Calculated properties

Crystal; Space group; System; Method; Remark; Result
SiH2Cl2* → SiHCl2* + H* on the Si-terminated C54-TiSi2(111) surface; -; -; r2SCAN+rVV10//rev-vdW-DF2; not checked against measurements; ΔE_r (each adsorbed species calculated separately) -0.47 eV
InGaZnO4; P2/m; Al on Ga's site next to a vacancy of Zn, Ga and Zn ordered in rows, charge -2, atom: Ga with 5 O at 1.87 to 2.02 Å, 3.1 Å from the defect; r2SCAN ΔSCF; such values missed their lab check, which had only other elements; "change in gallium 2p binding energy from its perfect-crystal value -0.91 eV; initial-state contribution to the Ga 2p core-level shift relative to the perfect crystal -0.92 eV; final-state contribution to the Ga 2p core-level shift relative to the perfect crystal 0.01 eV"
monoanion [Ag(CN)2]⁻ in water solution; -; "linear, singlet, ligand bound by 2 C; ligand, in any protonation state: cyanide"; ωB97M-V/SMD//B3LYP-D4 with no outer waters; -; "IAO charge on Ag 0.54 e; average CN ligand charge (IAO) -0.77 e"
scission of a ring bond in cyclo[C(CHC)CHCHCHCH]*, yielding CHCHCHC(CH)CHC*, on Ru(0001); -; -; harmonic transition-state theory on rev-vdW-DF2; this method missed its lab check on barriers; "lg(k_fwd/s⁻¹) at 200 °C 3.1; lg(k_fwd/s⁻¹) at 300 °C 4.8; lg(k_fwd/s⁻¹) at 400 °C 6.0; lg(k_rev/s⁻¹) at 300 °C 6.9"
intermediate in the aqueous cleavage of the Ga-P bond of Ga(OH)2(H2O)-PH2 (a cluster model of GaP) by acid hydrolysis with H3O⁺; -; "1 further explicit water, etchant at 1 mol/L, hydrolysis; at this point: with the bond whole and no new group other than water on the metal"; B3LYP-D4/C-PCM; -; distance between the central Ga and the leaving P 2.409 Å
dissociative electron attachment to gas-phase Ge(OH)2 producing Ge(OH)⁻ and OH; -; -; ωB97M-V//ωB97X-D3(BJ); not checked against measurements; thermochemical reaction threshold ΔE(0 K) 3.98 eV
tetragonal P4mm BaTiO3(001) ferroelectric capacitor with Pt(001) electrodes under short-circuit boundary conditions; -; 17 cation planes thick, ending in TiO2, at -1% biaxial strain, fcc Pt strained to fit the film, abrupt single-domain model; r2SCAN+rVV10; "the same calculation in HSE06 missed its lab check; sensitive to the k-mesh; carriers spilled into the film in r2SCAN+rVV10, so barriers and fields reflect a pinned band edge, not the interface"; "n-type Schottky barrier with polarisation pointing away from the interface 0.46 eV; electron Schottky barrier height with polarization pointing toward the interface -0.31 eV; Schottky barrier for holes Φ_Bp (P away from the contact) 1.78 eV; E_F − E_V at the interface that the polarisation points towards 2.55 eV"
reaction Ni(acac)* + O* → Ni(CH3C(O)CHC(CH2)O)* + OH* on Ni(111); -; acac: acetylacetonate; harmonic transition-state theory on RPBE//rev-vdW-DF2; the barrier may be too low, as DFT didn't follow the whole path; "log10 of the forward rate constant in s⁻¹ at 200 °C, per site at unit coverages -3.3; log10 of the forward rate constant in s⁻¹ at 300 °C, per site at unit coverages -0.7; log10 of the forward rate constant in s⁻¹ at 400 °C, per site at unit coverages 1.1; common logarithm of the rate constant of the back reaction in s⁻¹ per site, at 300 °C and unit coverages 6.5"
wurtzite AlN with 41.7% Gd on the cation sublattice; -; stress-free, one quasi-random Al28Gd20N48 cell; r2SCAN+rVV10; -; "effective coordination number of aluminum 3.9; average bond length of Al 1.930 Å; effective coordination number of gadolinium 4.0; average bond length of Gd 2.263 Å; effective coordination number of nitrogen 3.2; average bond length of N 1.994 Å"
GaN(11-20) surface without adsorbates; -; reaction Al (adatom) + Ga (top layer) → Al (top layer) + Ga (adatom) (an adatom's exchange into the top layer), 1.14 nm² cell; transition-state theory on r2SCAN+rVV10; "not checked against measurements; its electronic state is in doubt"; "log10 k (k in s⁻¹) at 700 °C 6.1; log10 k (k in s⁻¹) at 900 °C 7.3; log10 k (k in s⁻¹) at 1100 °C 8.1"
layered Ruddlesden-Popper perovskite Ba3Ti2O7; -; (001) film at +2% biaxial strain, space group Fmm2, the ideal Ruddlesden-Popper cell's axes a ≤ b, single domain at 0 K and fixed strain; LDA; "the same calculation in r2SCAN+rVV10 missed its lab check; the cell is polar, so this may be a frozen ferroelectric's response"; "effective dielectric constant perpendicular to the film plane over a ±1 MV/cm field range 23.2; P(1 MV/cm) − P(0) along the film normal 1.97 μC/cm²; ESD (1 MV/cm, field normal to film) 0.99 J/cm³"
c-elemental silicon; -; O(i)-V(Si) complex, charge +1, spin 1/2, about C2v symmetry, nucleus: O with 2 Si at 1.71 Å, part of the defect, 3.23 Å from the atom with the most spin; DD-PBE0 on HSE06 geometries; -; "¹⁷O isotropic hyperfine coupling constant -71.3 MHz; uniaxial hyperfine constant b of the oxygen-17 nucleus (A∥ = a + 2b) -1.25 MHz; ¹⁷O quadrupole coupling constant -6.52 MHz; local spin population from Voronoi analysis 0.057 electrons"
a-Al2O3 on a-In3GaZn2O8; -; "Zn atom (bonded to 3 O at 1.94 to 2.00 Å and 1 In at 2.75 Å; 2.1 Å from the defect's centre; 1.5 Å into the amorphous In3GaZn2O8 from the interface) at an O vacancy with added 2 H (charge +2; 2.0 Å into the amorphous In3GaZn2O8 from the interface) in a stack"; PBEsol ΔSCF on HSE06 geometries; "atoms' shifts narrowly missed their lab check; one small model of the interface; includes a wider rearrangement of the stack; the passivant doesn't stay bonded at the defect"; "Zn 2p BE shift (reference: mean peak position inside the amorphous In3GaZn2O8, defect absent) 0.58 eV; Zn 2p binding energy shift due to initial-state effects, relative to the line averaged over the interior of the amorphous In3GaZn2O8 before the defect is introduced 0.92 eV; screening contribution to the Zn 2p binding-energy shift with respect to the average inside the a-In3GaZn2O8 without the defect -0.34 eV"
a 5-layer stack of MoS2 in AbA BaB AcA BaB AbA stacking; -; sites lettered from the bottom, anions in capitals; optB86b-vdW; not checked against measurements; "interlayer distance between the facing atomic planes of layers 1 and 2 from the bottom 3.060 Å; interlayer distance between the facing atomic planes of layers 2 and 3 from the bottom 3.038 Å; interlayer distance between the facing atomic planes of layers 3 and 4 from the bottom 3.038 Å; interlayer distance between the facing atomic planes of layers 4 and 5 from the bottom 3.060 Å"
Al(N(CH3)2)(iPr-amd) adsorbed on Al/Ni-terminated NiAl(110); -; iPr-amd: N,N'-diisopropylacetamidinate; rev-vdW-DF2; this method missed its lab check; energy of formation from Al(s), CH4(g), NH3(g) and H2(g) 5.05 eV
iridium triiodide; No. 70; -; rev-vdW-DF2; -; "maximum phonon frequency without LO-TO splitting 177 cm^-1; zero-point vibrational energy 0.021 eV per atom; molar vibrational entropy at 298 K (per mole of formula units) 178.0 J/(mol K)"
gas-phase reaction Hf(CH3O)3Cp + SiH3NHSiH3 → Hf(N(SiH3)2)(CH3O)2Cp + CH3OH; -; "second reactant: a molecular model of an imide bridge; surface modeled: silicon nitride"; ωB97M-V//ωB97X-D3(BJ); not checked against measurements; "ΔH_r(T = 298 K) 34.8 kJ mol⁻¹; Gibbs free energy of reaction at 100 °C and 1 bar 47.8 kJ mol⁻¹; Gibbs free energy of reaction at 200 °C and 1 bar 50.6 kJ mol⁻¹; Gibbs free energy of reaction at 300 °C and 1 bar 53.4 kJ mol⁻¹; Gibbs free energy of reaction at 400 °C and 1 bar 56.0 kJ mol⁻¹"
Bi on Ga's site in free-standing monolayer GaSe; -; -; HSE06; such values missed their lab check; "donor level (+1/0) above E_v 0.60 eV; donor level (+1/0) below E_c 2.25 eV; ε(+1/0) vs. vacuum -5.71 eV; acceptor level (0/-1) above E_v 2.54 eV; acceptor level (0/-1) below E_c 0.31 eV; ε(0/-1) vs. vacuum -3.77 eV"
amorphous HfO2 with 6.7 OH per nm²; -; reaction OH* + PhSH → SPh* + H2O (PhSH = benzenethiol), 1.19 nm² cell, gas at 10 Pa; transition-state theory on optB88-vdW//r2SCAN+rVV10; "r2SCAN+rVV10 missed its lab check on sticking probabilities; an approximate top, which may be no true saddle; one patch of a glass that a learned potential made; the product can fall back, so it assumes a further step that takes 1 s; with estimated vibrations"; "log10 of the net rate per site in s⁻¹ at 150 °C, ignoring competing reactions -3.6; log10 of the net rate per site in s⁻¹ at 250 °C, ignoring competing reactions -4.8; log10 of the net rate per site in s⁻¹ at 350 °C, ignoring competing reactions -3.7; log10 of the net rate per site in s⁻¹ at 450 °C, ignoring competing reactions -2.8"
iridium; No. 225; in shear on (110) along [001], other stresses relaxed; RPBE; past the first instability in r2SCAN; "true shear stress at a shear strain of 14% 30.0 GPa; true shear stress at a shear strain of 17.5% 33.6 GPa; true shear stress at a shear strain of 21% 35.4 GPa; true shear stress at a shear strain of 24.5% 35.8 GPa; true shear stress at a shear strain of 26.2% 35.2 GPa; true shear stress at a shear strain of 28% 33.3 GPa"
low quartz (silicon dioxide); -; Ga(Si)-C(O) complex, charge 0, spin 1/2, about C1 symmetry, nucleus: Si with 4 O at 1.61 to 1.64 Å, 2.91 Å from the atom with the most spin; DD-PBE0 on HSE06 geometries; -; local spin population from Voronoi analysis 0.009 electrons
gaseous SiBr(NMe2); -; name: bromo(dimethylamido)silicon; binary-encounter-Bethe (BEB) theory on Hartree-Fock orbitals with an ωB97M-V threshold; not checked against measurements; "total electron-impact ionization cross section at 70 eV 14.7 Å²; total electron-impact ionization cross section at 100 eV 14.0 Å²; total electron-impact ionization cross section at 200 eV 10.8 Å²; total electron-impact ionization cross section at 500 eV 6.16 Å²; total electron-impact ionization cross section at 1000 eV 3.69 Å²"
RuSi(110) (CsCl prototype, Ru/Si termination) with Ga on one Si site 2.1 Å deep; -; -; rev-vdW-DF2; -; "height of Ga relative to the top atomic plane of the clean surface -2.13 Å; shift of Ga from its lattice site 0.02 Å; distance between Ga and the closest Ru atom 2.50 Å; distance between Ga and the closest Si atom 2.92 Å; Bader charge on Ga 0.60 e; maximum atomic displacement d_max in the host 0.06 Å"
gas-phase abstraction Ir(MeCp)(chd) + H → Ir(cyclo[C(CH2)CHCHCHCH])(chd) + H2; -; chd: 1,3-cyclohexadiene; ωB97X-D3(BJ); -; "bond length r(C–H) (reactant 1, reacting bond) 1.10 Å; Mayer bond order of the reacting C-H bond in the first reactant 0.96; Hirshfeld charge q_Ir in reactant 1 0.15 e; Hirshfeld charge of the reaction-site C atom in the first reactant -0.11 e"
2H-tungsten(IV) selenide; No. 194; Ir(W) defect; r2SCAN+rVV10; this charge state isn't settled; "Bader charge of the Ir atom in charge state +2 0.06 e; Bader charge of the Ir atom in charge state -2 -0.02 e"
W(110) (clean surface); -; "MoCl5 adsorbed on a full inhibitor layer of 1,2-ethanedithiol (bound by ethanedithiol → C2H4* + 2 S* + H2; 2.0 per nm²), less one molecule per cell,, 1.48 nm² cell"; transition-state theory on r2SCAN+rVV10; "not checked against measurements; the inhibitors move aside, over an unknown barrier; with estimated vibrations"; "molecular desorption activation energy from the local Arrhenius slope at 400 °C 5.43 eV; log10 of the pre-exponential for desorption of the adsorbed molecule without reaction, in s⁻¹, at 400 °C 18.7; lg(k_des/s⁻¹), molecular desorption, T = 250 °C -33.7; lg(k_des/s⁻¹), molecular desorption, T = 400 °C -22.0; lg(k_des/s⁻¹), molecular desorption, T = 550 °C -14.6"
gaseous CrOCl3⁻; -; triplet, anion of: trichlorooxochromium; r2SCAN-D4//ωB97X-D3(BJ); the singlet is spin-contaminated, so the true gap is probably about twice this; singlet–triplet electronic energy gap (E_S − E_T) 0.42 eV
antipolar orthorhombic (Pbca) ZrO2 with Sr on 6.25% of the cation sites and compensating vacancies on 3.12% of the O sites, with the dopants filling adjacent cation planes in turn, normal to the polar phase's b axis; -; stress-free, Zr30Sr2O62 cell; PBEsol; not checked against measurements; E − E_Pca2_1 -11.5 meV per formula unit
ordered Hf0.5Zr0.5O2; No. 2; Bi(Zr) defect, an ordered alloy; r2SCAN with HSE06 band edges; "a further charge may be stable; this method missed its lab check"; "most positive stable charge 1 e; lowest stable charge state q -1 e"
wurtzite zinc(II) oxide; No. 186; Hg(Zn) defect, charge 0; r2SCAN; -; "avg. Bader charge (4 O sites, 2.2 Å from defect center) -1.20 e; net Bader charge of one oxygen atom located 3.2 Å from the centre of the defect -1.27 e; avg. Bader charge (10 Zn sites, 3.3 Å from defect center) 1.27 e; avg. Bader charge (6 O sites, 3.8 Å from defect center) -1.27 e; net Bader charge of one zinc atom located 5.2 Å from the centre of the defect 1.27 e"
amorphous In-Ga-Zn oxide (In:Ga:Zn = 10:1:1); -; "O atom (bonded to 2 In and 1 Ga; 2.56 Å from the defect) at an O vacancy holding one H (charge +1; as H on metal; the missing O was bonded to 3 In; nearest metals In at 2.0 Å, In at 2.3 Å, In at 2.4 Å, In at 3.1 Å and In at 3.6 Å)"; r2SCAN; "such values missed their lab check; a learned potential made the glass"; "¹⁷O NMR quadrupolar coupling parameter C_Q 3.71 MHz; η (EFG) 0.49"
NH adsorbed on Ni-terminated δ-Ni2Si(100) (axes b < a < c); -; 1.05 nm² cell; optB88-vdW//rev-vdW-DF2; not checked against measurements; "E_f per adsorbate at 1.0 nm⁻² (average, referenced to NH3(g) and H2(g)) 0.05 eV; E_f per adsorbate at 3.8 nm⁻² (average, referenced to NH3(g) and H2(g)) 0.14 eV; E_f per adsorbate at 5.7 nm⁻² (average, referenced to NH3(g) and H2(g)) 0.18 eV; E_f per adsorbate at 7.6 nm⁻² (average, referenced to NH3(g) and H2(g)) 0.23 eV"